{"compound": "LaIrGe", "space_group": "I41md", "method": "r²SCAN", "shear modulus [GPa]": 27.9, "Young's modulus [GPa]": 77}
{"compound": "Zr2Re3Os", "space_group": "P63/mmc", "method": "PBE", "shear modulus [GPa]": 72, "Young's modulus [GPa]": 197}
{"compound": "ScNi", "space_group": "Pm-3m", "method": "r²SCAN", "shear modulus [GPa]": 49, "Young's modulus [GPa]": 129}
{"compound": "LaCoNiB2", "space_group": "I-4m2", "method": "r²SCAN", "shear modulus [GPa]": 82, "Young's modulus [GPa]": 205}
{"compound": "inverse perovskite Sc3AlN", "method": "r²SCAN", "shear modulus [GPa]": 93.8, "Young's modulus [GPa]": 222, "lab value": "Young's modulus 249 GPa (cubic)"}
{"compound": "SrSnN2", "space_group": "R-3m", "method": "r2SCAN+rVV10", "shear modulus [GPa]": 83, "Young's modulus [GPa]": 209}
{"compound": "Eu3Lu4O9", "space_group": "C2/m", "method": "r²SCAN", "shear modulus [GPa]": 66, "Young's modulus [GPa]": 171}
{"compound": "CaNb2O4", "space_group": "Pmc21", "method": "r²SCAN", "shear modulus [GPa]": 77, "Young's modulus [GPa]": 200}